First-principles data

r²SCAN+rVV10 gives C4H12N6 (P21/c) a formation energy per atom of 0.00 eV atom⁻¹.
r²SCAN+U+rVV10 predicts that MnTlLi2Cl6 (P-1) has a formation energy per atom of -1.54 eV atom⁻¹.
r²SCAN+rVV10 gives SnKFrS3 (C2/m) a formation energy per atom of -1.11 eV atom⁻¹.
r²SCAN predicts that Al3Sr4Si (Pmm2) has a formation energy per atom of -0.30 eV atom⁻¹.